[r2SCAN+U] CaMn2O4 (Cmcm) (remark: has imaginary modes; may be too low, without LO-TO splitting): upper limit of the phonon spectrum = 770 cm-1
[DFT-r2SCAN] La2Bi4O9 (C2) (remark: has imaginary modes): most negative phonon frequency = -120 cm-1, upper limit of the phonon spectrum = 601 cm-1, highest longitudinal-optic mode frequency at the Brillouin zone centre = 600 cm-1